Computed values

- O-precovered Mo(110) (θ = 0.5 ML, threefold hollows, 2×1 structure), MoCl5 adsorbed on a full inhibitor layer of butanethiol (bound by BuSH → C4H9S* + ½ H2; 5.0 per nm²), 1.82 nm² surface unit cell, gas-phase pressure of 10 Pa: transition-state theory on rev-vdW-DF2//r²SCAN+rVV10 (remark: not checked against measurements; each molecule is taken to wait as the bound ion; the adsorbed precursor is ionized, so this holds only at about one per cell; with estimated vibrations) log10 of the equilibrium fractional coverage by the intact molecule, ignoring reactions (400 °C) -4.0
- bare Co(0001), reaction HfCl4 → HfCl3* + Cl* at a full inhibitor layer of butylphosphonic acid (bound by BuPO3H2 → PC4H10O3* + ½ H2; 5.4 per nm²), less one molecule per cell,, 1.47 nm² cell: rev-vdW-DF2//r²SCAN+rVV10 (remark: not checked against measurements; the inhibitors move aside, over an unknown barrier) reaction energy (from the separated reactants to the adsorbed products) -0.59 eV
- amorphous MoO₃ with 4.1 OH/nm² (model of the native oxide on Mo), reaction O-H* + Ru(EtCp)2 → O-Ru(EtCp)* + EtCpH (Ru(EtCp)2 = bis(ethylcyclopentadienyl)ruthenium) at a full inhibitor layer of bis(dimethylamino)dimethylsilane (bound by SiMe2(NMe2)2 + H* → SiC4H12N* + C2H7N; 2.0 per nm²), simulation cell cross-section 1.46 nm²: rev-vdW-DF2//r²SCAN+rVV10 (remark: not checked against measurements; a structure isn't fully relaxed; one patch of a glass that a learned potential made) reaction energy (from the separated reactants to the separated products) 1.01 eV
- bare TiN(100), TiBr4 adsorbed, 1.16 nm² cell, gas at 10 Pa: transition-state theory on rev-vdW-DF2//r²SCAN+rVV10 (remark: not checked against measurements) log10 of the equilibrium fractional coverage by the intact molecule, ignoring reactions (250 °C) 0.0
- amorphous HfO2 with 6.7 OH per nm², reaction C2H5* + H2O → C2H6O + H* at a full inhibitor layer of iodoethane (bound by EtI → C2H5* + I*; 1.7 per nm²), 1.19 nm² cell: r²SCAN+rVV10 (remark: one patch of a glass that a learned potential made; other bonds change too) length of the new H-O bond in the product (shorter of two) 0.96 Å, length of the new H-O bond in the product (longer of two) 0.97 Å
- clean (110) surface of tungsten, WF6 adsorbed on a full inhibitor layer of acetic acid (bound by AcOH → C2H3O2* + ½ H2; 7.4 per nm²), less one molecule per cell,, simulation cell cross-section 1.48 nm²: transition-state theory on optB88-vdW//r²SCAN+rVV10 (remark: not checked against measurements; the adsorbed precursor is ionized, so this holds only at about one per cell; with estimated vibrations) Arrhenius activation energy of molecular desorption (400 °C) 0.99 eV, log10 of the rate constant of molecular desorption in s⁻¹ (250 °C) 5.9, log10 of the rate constant of molecular desorption in s⁻¹ (400 °C) 8.0, log10 of the rate constant of molecular desorption in s⁻¹ (550 °C) 9.4
- clean (0001) surface of ruthenium, bis(ethylcyclopentadienyl)ruthenium adsorbed on a full inhibitor layer of (diethylamino)trimethylsilane (bound by SiMe3(NEt2) → SiC7H18N* + ½ H2; 1.9 per nm²), less one molecule per cell,, 1.57 nm² surface unit cell, gas-phase pressure of 10 Pa: transition-state theory on r²SCAN+rVV10 (remark: not checked against measurements; the inhibitors move aside, over an unknown barrier; with estimated vibrations) log10 of the equilibrium fractional coverage by the intact molecule, ignoring reactions (250 °C) 0.0
- clean (111) surface of copper, reaction C2F3O2* + H2O → CF3COOH + OH* at a full inhibitor layer of CF3COOH (bound by CF3COOH → C2O2F3* + ½ H2; 6.1 per nm²), simulation cell cross-section 1.48 nm²: r²SCAN+rVV10 (remark: this method missed its lab check on layers' densities and losses; includes a rearrangement of the surface) activation barrier (from the adsorbed state) 0.77 eV
- AlN(0001), with NH2 on three in four of the top Al atoms and NH3 on the rest, carrying the product of Mo(MeCp)(CO)2(NO) → Mo(MeCp)(CO)(NO)* + CO, reaction Mo(MeCp)(CO)(NO)* + H2 → MoH(CO)(NO)* + MeCpH, simulation cell cross-section 1.00 nm²: HSE06-D3(BJ)//r²SCAN+rVV10 (remark: not checked against measurements; other bonds change too; the polar slab has an unscreened field; the reference surface relaxed to a lower form) reaction energy (from the separated reactants to the adsorbed products) 1.07 eV, desorption energy of the gaseous product 0.45 eV
- bare Rh(111), HfCl4 adsorbed on a full inhibitor layer of aniline (bound by aniline → C6H6N* + ½ H2; 3.0 per nm²), less one molecule per cell,, 0.99 nm² cell: optB88-vdW//r²SCAN+rVV10 (remark: not checked against measurements; its electronic state is in doubt; r2SCAN+rVV10's magnetism here may be an artefact; the inhibitors move aside, over an unknown barrier) molecular adsorption energy (negative if bound) -1.62 eV
- a-SiO₂ (4.1 OH/nm²), reaction O-H* + Ir(MeCp)(chd) → O-Ir(chd)* + MeCpH (Ir(MeCp)(chd) = (1,3-cyclohexadiene)(methylcyclopentadienyl)iridium) at a full inhibitor layer of (dimethylamino)trimethylsilane (bound by SiMe3(NMe2) + H* → SiC3H9* + C2H7N; 2.8 per nm²), simulation cell cross-section 1.45 nm²: HSE06-D3(BJ)//r²SCAN+rVV10 (remark: not checked against measurements; from a constrained structure, not a true saddle; one patch of a glass that a learned potential made; the slab has a lower form) transition-state energy (relative to the separated reactants) 3.58 eV, activation barrier (from the adsorbed state) 4.26 eV, shift of the transition-state energy by the inhibitor (inhibited less uninhibited surface, each at its best site) 2.77 eV
- native-oxide model for ruthenium consisting of a disordered RuO₂ layer on Ru(0001) with 3.8 OH per square nanometre, reaction Ru(tmm)(CO)3 → Ru(tmm)(CO)2* + CO (Ru(tmm)(CO)3 = tricarbonyl(trimethylenemethane)ruthenium) at a full inhibitor layer of pyridine (bound by pyridine → pyridine*; 1.9 per nm²), less one molecule per cell,, 1.57 nm² surface unit cell, gas-phase pressure of 10 Pa: transition-state theory on rev-vdW-DF2//r²SCAN+rVV10 (remark: not checked against measurements; from a constrained structure, not a true saddle; its electronic state is in doubt; one patch of a glass that a learned potential made; the products lie above the transition state; with estimated vibrations) log10 of the net rate per site in s⁻¹, ignoring competing reactions (150 °C) -5.1, log10 of the net rate per site in s⁻¹, ignoring competing reactions (250 °C) -4.0, log10 of the net rate per site in s⁻¹, ignoring competing reactions (350 °C) -3.4
- hydroxylated m-ZrO₂(1̄11) with 4.5 × 10¹⁴ bridging OH/cm², reaction O-[C5H13O2Si]* + MoCl5 → O-MoCl4* + [C5H13O2Si]Cl* at a full inhibitor layer of trimethoxy(propyl)silane (bound by Si(nPr)(OMe)3 + H* → SiC5H13O2* + CH4O; 2.3 per nm²), less one molecule per cell,, 1.33 nm² surface unit cell, gas-phase pressure of 10 Pa: transition-state theory on r²SCAN+rVV10 (remark: not checked against measurements; an unconfirmed saddle; other bonds change too; with estimated vibrations) log10 of the prefactor of the reaction from the adsorbed state in s⁻¹ (400 °C) 13.2, log10 of the rate constant of the reaction from the adsorbed state in s⁻¹ (400 °C) 6.5
- OH-covered wurtzite CoO(0001) (5.7 bridging OH/nm²) as a model for the native oxide on Co, MoO2Cl2 adsorbed on a full inhibitor layer of butanethiol (bound by BuSH + OH* → C4H9S* + H2O; 5.7 per nm²), less one molecule per cell,, 1.40 nm² surface unit cell, gas-phase pressure of 10 Pa: transition-state theory on optB88-vdW//r²SCAN+rVV10 (remark: not checked against measurements; it binds more strongly between the inhibitors; rates may be too high at low temperature; this method nearly closes the oxide's gap; with estimated vibrations) log10 of the equilibrium fractional coverage by the intact molecule, ignoring reactions (400 °C) -8.3
- Si(100)-(2×1):Cl with one Cl per dimer atom, reaction RuO4 → RuO3* + O* (opening one of the surface's Si-Si bonds, with one of its O inserted into a bond of the surface), 1.18 nm² surface unit cell, gas-phase pressure of 10 Pa: transition-state theory on HSE06-D3(BJ)//r²SCAN+rVV10 (remark: r2SCAN+rVV10 missed its lab check on sticking probabilities; a higher saddle may lie on the way; a lower, reacted state exists; a structure isn't fully relaxed) log10 of the reaction probability per collision (250 °C) 0.0
- a-Al₂O₃ (7.2 OH/nm²), reaction O-H* + ZnEt2 → O-ZnEt* + C2H6 (ZnEt2 = diethylzinc) at a full inhibitor layer of aniline (bound by aniline + OH* → C6H6N* + H2O; 4.5 per nm²), simulation cell cross-section 1.11 nm²: HSE06-D3(BJ)//r²SCAN+rVV10 (remark: not checked against measurements; one patch of a glass that a learned potential made; the slab has a lower form) transition-state energy (relative to the separated reactants) 1.51 eV, activation barrier (from the adsorbed state) 2.01 eV, shift of the transition-state energy by the inhibitor (inhibited less uninhibited surface, each at its best site) 2.15 eV, reaction energy (from the separated reactants to the adsorbed products) -1.17 eV, reaction energy (from the separated reactants to the separated products) -0.93 eV
- a-WO₃:OH (4.1 nm⁻², W native-oxide model) after MoOCl₄ chemisorption, O-H* + MoOCl₄ → O-MoOCl₃* + HCl, reaction MoOCl3* + H2 → MoHOCl2* + HCl, 1.46 nm² surface unit cell, gas-phase pressure of 10 Pa: transition-state theory on r²SCAN+rVV10 (remark: not checked against measurements; one patch of a glass that a learned potential made; the precursor's own reaction is doubtful; the reference surface relaxed to a lower form) log10 of the rate constant of desorption of the gaseous product in s⁻¹ (250 °C) 11.9, log10 of the reaction probability per collision (250 °C) -14.7
- bare c-TaN(100) (distorted), reaction [C2H5O]* + HfCl4 → Cl* + [C2H5O]HfCl3 at a full inhibitor layer of ethanol (bound by EtOH → C2H5O* + ½ H2; 7.8 per nm²), less one molecule per cell,, 1.54 nm² surface unit cell, gas-phase pressure of 10 Pa: transition-state theory on r²SCAN+rVV10 (remark: not checked against measurements; a higher saddle may lie on the way; an unconfirmed saddle; its electronic state is in doubt; the ideal slab's distortion is peculiar to this cell; with estimated vibrations) Arrhenius activation energy of the reaction from the adsorbed state (250 °C) 2.51 eV, log10 of the prefactor of the reaction from the adsorbed state in s⁻¹ (250 °C) 11.6, log10 of the rate constant of the reaction from the adsorbed state in s⁻¹ (250 °C) -12.6
- Ge(100)-(2×1):H with one H per dimer atom, reaction Ge-H* + MoO2Cl2 → Ge-(MoO2Cl2·H)*, 1.28 nm² surface unit cell, gas-phase pressure of 10 Pa: transition-state theory on r²SCAN+rVV10 (remark: this method missed its lab check on sticking probabilities; the product can fall back, so it assumes a further step that takes 1 s; with estimated vibrations) log10 of the net rate per site in s⁻¹, ignoring competing reactions (150 °C) -11.3, log10 of the net rate per site in s⁻¹, ignoring competing reactions (250 °C) -11.7, log10 of the net rate per site in s⁻¹, ignoring competing reactions (350 °C) -12.0, log10 of the net rate per site in s⁻¹, ignoring competing reactions (450 °C) -12.2
- hydroxylated rutile SnO2(110), with 4.7 terminal OH and 4.7 bridging OH per nm², reaction O-H* + MoO2Cl2 → O-MoOCl2(OH)*, 1.29 nm² cell: optB88-vdW//r²SCAN+rVV10 (remark: not checked against measurements; other bonds change too; sensitive to the slab's thickness; the product is barely a minimum) reaction energy (from the separated reactants to the adsorbed products) -0.70 eV
- NiSi(010) without adsorbates, in the Pnma convention that takes b as the shortest axis, reaction Ru(tmm)(CO)3 → Ru(tmm)(CO)2* + CO* (Ru(tmm)(CO)3 = tricarbonyl(trimethylenemethane)ruthenium) at a full inhibitor layer of butanethiol (bound by BuSH → C4H9S* + H*; 4.4 per nm²), simulation cell cross-section 1.13 nm²: r²SCAN+rVV10 (remark: the slab has a lower form) reacting Ru-C distance at the transition state 3.16 Å, reacting C-Ni distance at the transition state 4.98 Å
- SiC (4H polytype, (0001) surface, one H bound to each top Si), reaction Si-H* + MoF6 → Si-MoF5* + HF, simulation cell cross-section 0.98 nm²: r²SCAN+rVV10 (remark: this method missed its lab check on barriers; an electron probably moves on adsorption; its electronic state is in doubt; on the hexagonally stacked one of this polytype's two terraces) activation barrier (from the adsorbed state) 2.43 eV
- amorphous InGaZnO4 with 6.9 OH per nm², reaction O-H* + Hf(MeCp)2Me(OMe) → O-Hf(MeCp)2(OMe)* + CH4 (Hf(MeCp)2Me(OMe) = methoxo(methyl)bis(methylcyclopentadienyl)hafnium), 1.16 nm² cell: r²SCAN+rVV10 (remark: not checked against measurements; one patch of a glass that a learned potential made; the slab has a lower form) reaction energy (from the separated reactants to the adsorbed products) -2.59 eV, reaction energy (from the separated reactants to the separated products) -2.48 eV, desorption energy of the gaseous product 0.11 eV
- amorphous Ta2O5 with 4.7 OH per nm², carrying the product of O-H* + MoOF4 → O-MoOF3* + HF, reaction MoOF3* + H2 → MoHF3(OH)*, 1.27 nm² cell, gas at 10 Pa: transition-state theory on r²SCAN+rVV10 (remark: not checked against measurements; one patch of a glass that a learned potential made; the precursor's own reaction is doubtful; the slab has a lower form; with estimated vibrations) log10 of the prefactor of the reaction from the adsorbed state in s⁻¹ (250 °C) 11.1, log10 of the rate constant of the reaction from the adsorbed state in s⁻¹ (250 °C) -10.3
- amorphous Si₃N₄ film surface with NH₂ and NH site densities of 4.3 and 4.3 nm⁻², respectively, reaction [C4H10O3Si]H* + MoCl5 → [C4H10O3Si]MoCl4* + HCl at a full inhibitor layer of butyltrihydroxysilane (bound by Si(nBu)(OH)3 + NH2* → SiC4H11O3* + NH3; 3.4 per nm²), simulation cell cross-section 1.16 nm²: optB88-vdW//r²SCAN+rVV10 (remark: not checked against measurements; its edge-sharing tetrahedra may be unusually reactive; one patch of a glass that a learned potential made; the slab has a lower form) reaction energy (from the separated reactants to the adsorbed products) -0.15 eV, reaction energy (from the separated reactants to the separated products) -0.01 eV
- clean (111) surface of iridium, reaction C4H9S* → C4H9* + S* at a full inhibitor layer of butanethiol (bound by BuSH → C4H9S* + ½ H2; 5.7 per nm²), simulation cell cross-section 1.59 nm²: r²SCAN+rVV10 (remark: this method missed its lab check on layers' densities and losses) activation barrier 0.66 eV